Crystal  Symmetry  Functional  Remark  Bulk modulus [GPa]  lab value
lonsdaleite (C)  -  PBEsol  -  451  C (diamond, Fd-3m): bulk modulus 442 GPa (isothermal)
InAl3P2Sb2  Cm  PBEsol  -  64  -
Al6PdY2  P-3m1  PET-MAD-S 1.6 (machine-learned potential)  -  79  -
Al2Nb3  P4/mbm  HISS  -  181  -
ZnHgS2  P3m1  PBEsol  -  66  -
AgLiTeBr6  R3  LDA  -  31  -
Cu2InNi  I-4m2  PBEsol  -  149  -
NiNbB4  Cmmm  PBEsol  -  277  -
Pb2Cs2I2Cl3Br  Amm2  PBEsol  -  19  -
AuBiW2O8  P-1  PET-MAD-S 1.6+D3(BJ) (machine-learned potential)  -  93  -
Hf2TaNbC4  Pmm2  MACE-MPA-0 (machine-learned potential)  -  316  -
Ge2SnS2Se4  P3m1  rVV10  -  37  -
wurtzite BeO  -  r2SCAN  -  221  bulk modulus 224.4 GPa (wurtzite, 298 K, adiabatic, Hill average from single-crystal constants, ultrasonic pulse)
InGa3AlN5  R3m  PET-OMAD-S (machine-learned potential)  -  169  -
W2SrO6  C2/m  PBEsol  -  110  -
Ta2PtCu3  R-3m  EAM (force field)  -  168  -
Nb2HfSi2C5  R3m  PBEsol  -  190  -
CaSb2SnO6  R3  r2SCAN  -  62  -
Sr2F2ClBr  P4mm  PET-MAD-S 1.6 (machine-learned potential)  -  45  -
AlZn2AgSe4  I-42m  PET-MAD-S 1.6 (machine-learned potential)  -  58  -
BaSrLa4Cd2O10  I422  SevenNet-l3i5+D3(BJ) (machine-learned potential)  -  91  -
ZrBa6S8  Fm-3m  PET-OMAD-S+D3(BJ) (machine-learned potential)  -  48  -
Sn4NiPd  R-3m  PBEsol  -  94  -
ThCa2S4  Cmmm  SevenNet-0 (machine-learned potential)  -  39  -
Sc6Co3RuNi2  I4mm  SevenNet-l3i5 (machine-learned potential)  -  123  -
GaAlAg2S3Te  P1  MACE-MPA-0 (machine-learned potential)  -  47  -
GaCuBr4  I-4  PBEsol  -  9  -
LaSc2Zn  P4mm  PET-OMat-S (machine-learned potential)  -  47  -
TiRu3C  Pm-3m  PBEsol  -  294  -
Ba4AsSbBr2  P2/m  PET-MAD-S 1.6 (machine-learned potential)  -  24  -
Al3AgTi2  R-3m  EAM (force field)  doubtful: it relaxed to a cell whose proportions differ from the given one's by over 8%  82  -
Zr2Hf2Sc  C2/m  PBEsol  -  91  -